Computed values

Within DFT-r2SCAN, Sc8As4S3 in C2/m is found to have a (1/ρ)(dρ/dT) at 300 K of 0.38 % per K, an electrical resistivity at 77 K of 5.0 μΩ·cm, a resistivity of a 8 nm nanowire along the most favorable of the three axes at 300 K of 67 μΩ·cm, a 300 K current-weighted mean free path of conduction electrons of 5.9 nm, a Drude momentum relaxation time at 300 K of 13 fs and an electronic heat conductivity λe at 300 K by the Wiedemann–Franz–Lorenz law of 16 W/m-K.
Within DFT-r2SCAN, CrB-type SrSi in Cmcm is found to have a (1/ρ)(dρ/dT) at 300 K of 0.38 % per K, an electrical resistivity at 77 K of 5.2 μΩ·cm, a resistivity of a 8 nm nanowire along the most favorable of the three axes at 300 K of 44 μΩ·cm, a 300 K current-weighted mean free path of conduction electrons of 11 nm, a Drude momentum relaxation time at 300 K of 23 fs and an electronic heat conductivity λe at 300 K by the Wiedemann–Franz–Lorenz law of 18 W/m-K.
LaPdPb in P-62m was studied in PBEsol with spin–orbit coupling, where its (1/ρ)(dρ/dT) at 300 K equals 0.34 % per K, its electrical resistivity at 77 K equals 11 μΩ·cm, its resistivity of a 8 nm nanowire along the most favorable of the three axes at 300 K equals 48 μΩ·cm, its 300 K current-weighted mean free path of conduction electrons equals 9.0 nm, its Drude momentum relaxation time at 300 K equals 21 fs and its electronic heat conductivity λe at 300 K by the Wiedemann–Franz–Lorenz law equals 15 W/m-K.
Within DFT-r2SCAN, BaGe in Cmcm is found to have a (1/ρ)(dρ/dT) at 300 K of 0.35 % per K, an electrical resistivity at 77 K of 13 μΩ·cm, a resistivity of a 8 nm nanowire along the most favorable of the three axes at 300 K of 66 μΩ·cm, a 300 K current-weighted mean free path of conduction electrons of 12 nm, a Drude momentum relaxation time at 300 K of 23 fs and an electronic heat conductivity λe at 300 K by the Wiedemann–Franz–Lorenz law of 11 W/m-K.
TmPtIn in P-62m was studied in DFT-r2SCAN, where its (1/ρ)(dρ/dT) at 300 K equals 0.34 % per K, its electrical resistivity at 77 K equals 8.1 μΩ·cm, its resistivity of a 8 nm nanowire along the most favorable of the three axes at 300 K equals 27 μΩ·cm, its 300 K current-weighted mean free path of conduction electrons equals 5.0 nm, its Drude momentum relaxation time at 300 K equals 7.6 fs and its electronic heat conductivity λe at 300 K by the Wiedemann–Franz–Lorenz law equals 19 W/m-K.
Within DFT-r2SCAN, Cu3Al in P63/mmc is found to have a (1/ρ)(dρ/dT) at 300 K of 0.37 % per K, an electrical resistivity at 77 K of 0.59 μΩ·cm, a resistivity of a 8 nm nanowire along the most favorable of the three axes at 300 K of 12 μΩ·cm, a 300 K current-weighted mean free path of conduction electrons of 20 nm, a Drude momentum relaxation time at 300 K of 17 fs and an electronic heat conductivity λe at 300 K by the Wiedemann–Franz–Lorenz law of 170 W/m-K.
ScZn2 in P63/mmc was studied in DFT-r2SCAN, where its (1/ρ)(dρ/dT) at 300 K equals 0.36 % per K, its electrical resistivity at 77 K equals 7.3 μΩ·cm, its resistivity of a 8 nm nanowire along the most favorable of the three axes at 300 K equals 56 μΩ·cm, its 300 K current-weighted mean free path of conduction electrons equals 3.4 nm, its Drude momentum relaxation time at 300 K equals 9.5 fs and its electronic heat conductivity λe at 300 K by the Wiedemann–Franz–Lorenz law equals 15 W/m-K.
W2C in Pbcn was studied in PBEsol with spin–orbit coupling, where its (1/ρ)(dρ/dT) at 300 K equals 0.38 % per K, its electrical resistivity at 77 K equals 6.4 μΩ·cm, its resistivity of a 8 nm nanowire along the most favorable of the three axes at 300 K equals 47 μΩ·cm, its 300 K current-weighted mean free path of conduction electrons equals 3.5 nm, its Drude momentum relaxation time at 300 K equals 6.6 fs and its electronic heat conductivity λe at 300 K by the Wiedemann–Franz–Lorenz law equals 18 W/m-K.